[r2SCAN] orthorhombic Ca3Pt2P3 [No. 63]: permittivity at 633 nm (ε1) = 7.5, permittivity at 633 nm (ε2) = 9.3
[r2SCAN+rVV10] trigonal ZnNpBr6 [No. 162]: hole mass (in the ab plane) = 4.2 m_e
[r2SCAN] tetragonal ZrMnNiSi2 [No. 119]: interband ε2 (3 eV) = 14, interband ε2 (5 eV) = 9.9
[r2SCAN+rVV10] Y3Ag3Bi4 [I-43d]: energy above hull = 123 meV/atom, cohesive energy = 3.83 eV/atom, density = 9.24 g/cm³, formation energy with spin-orbit coupling = -0.528 eV/atom
[r2SCAN+rVV10] orthorhombic CoNb3Se8 [No. 25]: magnetic moment = 0.15 μB/atom
[r2SCAN] monoclinic La3Cu4Au2 [No. 12]: shear modulus = 18.8 GPa, Young's modulus = 52.1 GPa, Poisson ratio = 0.39, density = 8.95 g/cm³, hydrostatic bulk modulus = 74.8 GPa, universal anisotropy index = 0.44
[r2SCAN] monoclinic Ca8Ag2Al [No. 12]: states at the Fermi level per eV per atom of its element (Ca 3d) = 0.49, states at the Fermi level per eV per atom of its element (Ag 4d) = 0.022, states at the Fermi level per eV per atom of its element (Al 3p) = 0.65
[r2SCAN+rVV10] CsAu2AsS4 [I222]: electrons per atom (filled shells, As 4p) = 2.7, electrons per atom (filled shells, S 3p) = 4.6, band centre from the valence band top (filled shells, S 3p) = -2.94 eV
[r2SCAN] tetragonal ZrPd4As2 [No. 136]: electrons per atom (filled shells, As 4p) = 3.6, band centre from the Fermi level (filled shells, As 4p) = -4.68 eV
[r2SCAN+U+rVV10] tetragonal Cs2NiBrCl6 [No. 139]: energy above hull = 89 meV/atom, density = 3.51 g/cm³
[r2SCAN] Ca6Pt2Ag [Immm]: calculated band gap = 0.00 eV
[r2SCAN + SOC] monoclinic Ba2HfSe4 [No. 11]: valence spin splitting = 0.00 meV, valence spin splitting coefficient α = 0.00 eV Å, conduction spin splitting = 0.00 meV, conduction spin splitting coefficient α = 0.00 eV Å